First-principles data

[r2SCAN+rVV10] a-SiO2 surface with OH coverage of 4.1 nm⁻², etch step (*O)2SiF2 + HCOOH(g) → (*O)SiF2(OCHO) + *OH (HCOOH breaking the Si-O back bond; once the site has reacted with 1 HF), Si site with initial bond lengths Si-F 1.57, 1.58 Å and Si-O 1.60, 1.61 Å, breaking the 1.61 Å bond, 1.45 nm² cell (remark: one patch of a glass that a learned potential made; one site of one small amorphous model; the surface is metastable, as it has a lower form): d(Si–O) of the new bond in the product = 1.64 Å, d(O–H) of the new bond in the product = 0.98 Å